DFT results

[r²SCAN] orthorhombic B₆CrY₂ (space group Pbam, no. 55): formation energy = -0.64 eV/atom